| formula | system | method | remark | O 1s XPS binding energy shift (initial-state approximation) referenced to the mean of all O sites in the defect-free film [eV] | initial-state O 1s core-level binding energy shift relative to the same atom in the defect-free structure [eV] |
|---|---|---|---|---|---|
| low-density a-InGaZnO4 (ρ = 5.53 g/cm³) | O atom (bonded to 1 In and 2 Ga; 3.98 Å from the defect) at an O vacancy (charge +2; the missing O was bonded to 2 In and 1 Ga; nearest metals In at 2.2 Å, Ga at 2.3 Å, In at 2.4 Å, In at 3.3 Å and Ga at 3.6 Å) | DFT (r2SCAN) | not checked against measurements; a learned potential made the glass; without the cell's charged background, about 0.2 eV higher per unit of positive charge; with the core hole its sign may differ | -0.21 | -0.01 |
| amorphous In2O3 | O atom (bonded to 4 In; 3.82 Å from the defect) at an O vacancy (charge 0; the missing O was bonded to 3 In; nearest metals In at 1.9 Å, In at 2.4 Å, In at 3.1 Å, In at 3.7 Å and In at 3.8 Å) | DFT (r2SCAN) | not checked against measurements; a learned potential made the glass; the structure isn't a minimum in HSE06; it may ionize in a larger cell; includes a lasting rearrangement of the glass; with the core hole its sign may differ | 0.09 | 0.06 |
| amorphous In-Ga-Zn oxide (In:Ga:Zn = 2:2:1) | O atom (bonded to 1 In and 2 Ga; 3.11 Å from the defect) at interstitial H (charge -1; as H on metal; nearest metals In at 1.8 Å, In at 1.9 Å, Ga at 2.7 Å, Ga at 3.2 Å and In at 3.4 Å) | DFT (r2SCAN) | not checked against measurements; a learned potential made the glass; usually not the lowest form at this charge; without the cell's charged background, about 0.2 eV higher per unit of positive charge; with the core hole its sign may differ | -0.07 | -0.14 |
| amorphous ternary oxide containing indium and gallium in a mole ratio of 3 to 1 | O atom (bonded to 3 In; 2.95 Å from the defect) at an O vacancy (charge +2; the missing O was bonded to 2 In and 1 Ga; nearest metals In at 2.1 Å, Ga at 2.4 Å, In at 2.8 Å, In at 3.1 Å and In at 3.5 Å) | DFT (r2SCAN) | not checked against measurements; a learned potential made the glass; includes a lasting rearrangement of the glass; without the cell's charged background, about 0.2 eV higher per unit of positive charge; with the core hole its sign may differ | 0.14 | 0.25 |
| amorphous ternary oxide containing indium and zinc in a mole ratio of 5 to 1 | O atom (bonded to 4 In; 3.93 Å from the defect) at interstitial H (charge -1; as H on metal; nearest metals In at 1.9 Å, In at 2.0 Å, In at 2.7 Å, In at 2.9 Å and In at 3.4 Å) | DFT (r2SCAN) | not checked against measurements; a learned potential made the glass; usually not the lowest form at this charge; includes a lasting rearrangement of the glass; without the cell's charged background, about 0.2 eV higher per unit of positive charge; with the core hole its sign may differ | 0.20 | 0.31 |
| amorphous 2:1:3 indium-gallium-zinc oxide | O atom (bonded to 1 In, 1 Ga and 2 Zn; 3.34 Å from the defect) at an O vacancy holding two H (charge +2; as one H on metal and a hydroxyl; the missing O was bonded to 1 In and 3 Zn; nearest metals Zn at 1.7 Å, Zn at 2.2 Å, Zn at 2.2 Å, In at 2.5 Å and Zn at 3.0 Å) | DFT (r2SCAN) | not checked against measurements; a learned potential made the glass; without the cell's charged background, about 0.2 eV higher per unit of positive charge; with the core hole its sign may differ | 0.25 | 0.04 |
| amorphous 1:4:1 indium-gallium-zinc oxide | O atom (bonded to 1 In and 3 Ga; to 1 In and 2 Ga without the defect; 3.31 Å from the defect) at interstitial H (charge -1; as H on metal; nearest metals Ga at 1.6 Å, Ga at 2.9 Å, Ga at 3.1 Å, In at 3.2 Å and In at 3.2 Å) | DFT (r2SCAN) | not checked against measurements; a learned potential made the glass; usually not the lowest form at this charge; includes a lasting rearrangement of the glass; without the cell's charged background, about 0.2 eV higher per unit of positive charge; with the core hole its sign may differ | -0.43 | 0.05 |
| amorphous ternary oxide containing indium and gallium in a mole ratio of 1 to 1 | O atom (bonded to 1 In and 2 Ga; 2.51 Å from the defect) (the lower in shift of 2 such) at interstitial H (charge -1; as H on metal; nearest metals Ga at 1.6 Å, In at 1.9 Å, Ga at 2.7 Å, In at 2.9 Å and Ga at 3.0 Å) | DFT (r2SCAN) | not checked against measurements; a learned potential made the glass; usually not the lowest form at this charge; without the cell's charged background, about 0.2 eV higher per unit of positive charge; with the core hole its sign may differ | -0.07 | -0.21 |